First-principles data

| formula | space group | system | theory | remark | result | experiment |
|---|---|---|---|---|---|---|
| Pd2PtSc | #123 | - | hybrid DFT (HSE06) | - | formation energy -1.1 eV/atom | - |
| RbSiH2 | #5 | - | DFT (r2SCAN) | - | mean distance from Rb to its 5 nearest neighbours 2.997 Å | - |
| MoCs2O2S2 | #15 | -3.6% biaxial strain in the (001) plane, other dimensions held | B1WC | - | calculated smallest direct gap 3.446 eV | - |
| In2S3 | Imm2 | +2% uniaxial strain along [100] | PBEsol+D3 | - | calculated band gap 0.7 eV | unstrained In2S3 (β, I41/amd): band gap = 2.0 eV (direct) |
| Pt2RhSc | #123 | - | HISS | - | bulk modulus 227 GPa | - |
| Y2Se2Te | Immm | - | rSCAN | doubtful: it includes the strain energy of another functional's geometry | formation energy -2.0 eV/atom | - |
| GeC7 | #215 | - | DFT (PBEsol) | - | highest zone-centre vibration of the computed cell 1204 cm⁻¹; energy of mixing from Ge and C in the Fd-3m structure 690.6 meV/atom | - |
| Ti3Mo4 | R-3m | - | EAM (force field) | - | volume 16 Å³/atom | - |